Simulation summary

## ZnGaPS [R3m], Se substituting for S, 1 in 7
r2SCAN meta-GGA results
a: 3.845 Å
unit-cell parameter c: 18.91 Å
average nearest-neighbor distance at the 4-coordinate dopant site: 2.455 Å
relative variation of the volume per atom: 1.038 %

## InGa3Se3S [P3m1]
PBE+D3(BJ) results
a: 3.787 Å
unit-cell parameter c: 15.97 Å

## CoNi3Si4 [No. 11]
DFT (PBE) results
a: 7.686 Å
cell length b: 3.282 Å
unit-cell parameter c: 7.709 Å
crystal density: 5.957 g cm⁻³
average nearest-neighbor distance ⟨d_NN⟩: 2.279 Å
angle between the a and c axes of the conventional cell: 95.32 °

## ordered Ta0.5Nb0.5N [No. 187], F substituting for N (next to 6 Nb), doped with 6.25% fluorine
DFT (PBEsol) results
a: 2.932 Å
unit-cell parameter c: 11.55 Å
average nearest-neighbor distance at the 6-coordinate dopant site: 2.291 Å
relative variation of the volume per atom: 0.979 %

## ordered Ge0.5Si0.5C [No. 160], Ga substituting for Si, sublattice concentration 1/7
DFT (PBE) results
a: 3.177 Å
unit-cell parameter c: 16.37 Å
relative variation of the volume per atom: 0.964 %

## ordered Ga0.25Al0.75As [No. 160]
DFT-LDA results
a: 3.982 Å
unit-cell parameter c: 38.99 Å
crystal density: 4.190 g cm⁻³
average nearest-neighbor distance ⟨d_NN⟩: 2.437 Å
shortest interatomic distance d_min: 2.432 Å

## AgInAsCl [No. 24], Zn substituting for In, sublattice concentration 1/8
DFT (PBEsol) results
a: 6.034 Å
cell length b: 6.474 Å
unit-cell parameter c: 10.92 Å
average nearest-neighbor distance at the 4-coordinate dopant site: 2.431 Å
relative variation of the volume per atom: -1.857 %

## ordered In0.75Ga0.25Se0.75S0.25 [No. 156]
r2SCAN+D3(BJ) results
a: 3.912 Å
unit-cell parameter c: 16.63 Å

## ordered Mg0.75Zn0.25O [No. 123], F substituting for O (site 3 of 3), 1-in-16 doping, with +1.6% equibiaxial strain parallel to (001)
DFT (PBE) results
a: 4.341 Å
unit-cell parameter c: 4.304 Å
average nearest-neighbor distance at the 6-coordinate dopant site: 2.264 Å
relative variation of the volume per atom: 1.873 %

## ordered Ni2Ge0.5Si0.5 [No. 31]
DFT (PBEsol) results
a: 3.732 Å
cell length b: 5.006 Å
unit-cell parameter c: 7.093 Å
crystal density: 8.407 g cm⁻³
average nearest-neighbor distance ⟨d_NN⟩: 2.323 Å
shortest interatomic distance d_min: 2.298 Å

## Na2LiAlH6 [Fm-3m], Zn substituting for Li, 1 in 4
r2SCAN meta-GGA results
a: 7.330 Å
average nearest-neighbor distance at the 6-coordinate dopant site: 1.888 Å

## HfZrGe2O8 [I-4], Al substituting for Ge (site 2 of 2), 1 in 4
DFT (PBE) results
a: 4.906 Å
unit-cell parameter c: 10.60 Å
average nearest-neighbor distance at the 4-coordinate dopant site: 1.813 Å
relative variation of the volume per atom: -0.222 %

## ordered Ga0.25Al0.75P0.25As0.75 [No. 6]
DFT (PBEsol) results
a: 6.514 Å
cell length b: 3.966 Å
unit-cell parameter c: 6.861 Å

## Sn3Se2S4 [No. 2]
r2SCAN+D3(BJ) results
a: 6.431 Å
cell length b: 6.431 Å
unit-cell parameter c: 7.090 Å
crystal density: 4.910 g cm⁻³
average nearest-neighbor distance ⟨d_NN⟩: 2.594 Å
avg. interlayer spacing: 6.064 Å

## Li2FeNiO4 [No. 119]
DFT-LDA results
a: 3.923 Å
unit-cell parameter c: 8.024 Å

## ordered In0.8Al0.2P0.6As0.4 [No. 1]
DFT (PBE) results
a: 4.202 Å
cell length b: 7.297 Å
unit-cell parameter c: 9.403 Å
crystal density: 4.596 g cm⁻³
average nearest-neighbor distance ⟨d_NN⟩: 2.530 Å
average distance from Al to its 4 nearest neighbors: 2.465 Å

## SnMoS4 [No. 59], Br substituting for S (next to 2 Mo and 1 Sn), sublattice concentration 1/16
PBE+D3(BJ) results
a: 3.360 Å
cell length b: 11.78 Å
unit-cell parameter c: 6.260 Å
average nearest-neighbor distance at the 3-coordinate dopant site: 2.783 Å
relative variation of the volume per atom: 3.431 %

## MgMnO3 ilmenite
DFT (PBEsol) results
a: 4.927 Å
unit-cell parameter c: 13.67 Å
experiment: a = 4.945, c = 13.73 Å (ilmenite, 298 K)

## trigermanium tetranitride [No. 220], Hf substituting for Ge, sublattice concentration 1/12
DFT (PBEsol) results
a: 6.897 Å
average nearest-neighbor distance at the 4-coordinate dopant site: 2.026 Å
relative variation of the volume per atom: 2.623 %

## ordered Hf0.75Zr0.25N [No. 47], C substituting for N (site 1 of 3), doped with 6.25% carbon
r2SCAN meta-GGA results
a: 3.206 Å
cell length b: 4.536 Å
unit-cell parameter c: 6.432 Å
average nearest-neighbor distance at the 6-coordinate dopant site: 2.250 Å
relative variation of the volume per atom: 0.519 %

## Hf2N2O [No. 139]
r2SCAN meta-GGA results
a: 3.981 Å
unit-cell parameter c: 10.82 Å

## ordered Si0.625Ge0.375 [No. 215], Sb substituting for Si (next to 3 Ge and 1 Si), doped with 20% antimony
DFT (PBEsol) results
a: 5.656 Å
average nearest-neighbor distance at the 4-coordinate dopant site: 2.634 Å
relative variation of the volume per atom: 8.089 %

## ordered Ga0.5Al0.5Sb [No. 160]
DFT (PBE) results
a: 4.395 Å
unit-cell parameter c: 21.52 Å
crystal density: 4.709 g cm⁻³
average nearest-neighbor distance ⟨d_NN⟩: 2.690 Å
shortest interatomic distance d_min: 2.689 Å

## gamma-dinickel orthosilicate, Bi substituting for Si, sublattice concentration 1/4
DFT (PBEsol) results
a: 8.212 Å
average nearest-neighbor distance at the 4-coordinate dopant site: 2.124 Å
relative variation of the volume per atom: 7.306 %

## Ta2VN3 [No. 174], Hf substituting for Ta (6-fold site), doped with 25% hafnium
r2SCAN meta-GGA results
a: 5.135 Å
unit-cell parameter c: 2.860 Å
average nearest-neighbor distance at the 6-coordinate dopant site: 2.183 Å

## Al2NP [R3m], Ga substituting for Al (4-fold site), 1 in 26
DFT (PBE) results
a: 3.480 Å
unit-cell parameter c: 17.52 Å
mean nearest-neighbor distance d_NN of the dopant site: 2.011 Å
relative variation of the volume per atom: 0.089 %

## TiMoS2Se2 [No. 156], P substituting for Se (next to 3 Ti), sublattice concentration 1/8
r2SCAN+D3(BJ) results
a: 3.319 Å
unit-cell parameter c: 12.27 Å
average nearest-neighbor distance at the 3-coordinate dopant site: 2.416 Å
relative variation of the volume per atom: -1.362 %

## Li3PS4 [I-42m]
DFT (PBEsol) results
a: 5.547 Å
unit-cell parameter c: 9.959 Å
crystal density: 1.952 g cm⁻³
average nearest-neighbor distance ⟨d_NN⟩: 2.194 Å
shortest interatomic distance d_min: 2.054 Å

## Pb2AlNbO6 [No. 123]
DFT (PBEsol) results
a: 3.942 Å
unit-cell parameter c: 7.800 Å

## ordered SnS0.6Se1.4 [No. 156], P substituting for Se (site 6 of 7), doped with 14.3% phosphorus
rev-vdW-DF2 results
a: 3.878 Å
unit-cell parameter c: 28.60 Å
average nearest-neighbor distance at the 3-coordinate dopant site: 2.551 Å
relative variation of the volume per atom: -2.629 %

## HfNbGe4 [No. 22]
DFT (PBE) results
a: 5.154 Å
cell length b: 8.841 Å
unit-cell parameter c: 9.041 Å
crystal density: 9.060 g cm⁻³
average nearest-neighbor distance ⟨d_NN⟩: 2.691 Å
average distance from Hf to its 10 nearest neighbors: 2.864 Å

## HfZrTi2N4 [P-1], Mo substituting for Ti, 1 in 8
r2SCAN meta-GGA results
a: 3.133 Å
cell length b: 5.350 Å
unit-cell parameter c: 5.441 Å
average nearest-neighbor distance at the 6-coordinate dopant site: 2.239 Å
relative variation of the volume per atom: 0.265 %